{"formula": "reaction TiI4* → TiI3* + I* on Al-terminated γ-TiAl(110) precovered with 17.5 Al per nm²", "case": "1.37 nm² cell", "xc": "harmonic transition-state theory on optB88-vdW//rev-vdW-DF2", "remark": "the same calculation in rev-vdW-DF2 missed its lab check on clean surfaces' barriers; an adsorbed state may be short-lived; it may split as it lands; may be too fast, as any rise to the separated fragments isn't counted; DFT didn't follow the whole path", "log10 of the forward rate constant in s⁻¹ (200 °C)": 12.0, "log10 of the forward rate constant in s⁻¹ (300 °C)": 12.1, "log10 of the forward rate constant in s⁻¹ (400 °C)": 12.1}
{"formula": "rhodium metal", "sg": "Fm-3m", "case": "(11 9 -1) face, unreconstructed, vicinal to (110)", "xc": "DFT-PBEsol", "remark": "not checked against measurements", "surface energy [J/m2]": 2.95}